Computed values

At the r2SCAN meta-GGA level, MgRh₄ZnZr₂ [No. 166] shows a Zr 4d partial density of states at the Fermi level per eV per Zr atom of 0.31, a Rh 4d partial density of states at the Fermi level per eV per Rh atom of 0.15 and a Zn 3d partial density of states at the Fermi level per eV per Zn atom of 0.004.

At the r2SCAN+rVV10 level, Br₂Cl₂Ir [No. 10] shows an Ir 5d partial density of states at the Fermi level per eV per Ir atom of 1.26, a Br 4p partial density of states at the Fermi level per eV per Br atom of 0.47 and a Cl 3p partial density of states at the Fermi level per eV per Cl atom of 0.31.